At the PBE level, La$_{4}$ScAlLu$_{2}$O$_{12}$ in Cm, No. 8 (remark: doubtful: the cell and its end members may not have kept one structure) shows a ΔH$_{mix}$ relative to La$_{2}$ScLuO$_{6}$ (Pm) and La$_{2}$AlLuO$_{6}$ (Pm) of 18.13 meV per atom.